Calculated properties

formula  symmetry  case  functional  result  experiment
Sr5Sn2Bi  #140  -  PBEsol  elastic shear modulus 21 GPa; elastic modulus (E) 51 GPa  -
Zr4PdGa  P4/mcc  (332) surface  r2SCAN  surface energy per unit area 1.79 J/m²  -
Rb3(SH)S  #14  (011) surface  r²SCAN+rVV10  ionization potential 2.70 eV  -
BiInTe  #164  -  r²SCAN+rVV10  computed VBM–CBM gap 0.00 eV  -
Cu2InAlTe4  #82  -  HSE06  computed VBM–CBM gap 1.55 eV  -
corundum-type In2S3  -  -  r2SCAN  electronic contribution to the dielectric constant from r2SCAN 7.88  In2S3 (β, I41/amd): electronic permittivity 6.5 (300 K, n-type)
K2Cd3GeP4  #8  -  r2SCAN  net spin moment 0.00 μ_B/atom  -
RbAlS3  #9  -  r2SCAN  electronic contribution to the dielectric constant from r2SCAN 3.30  -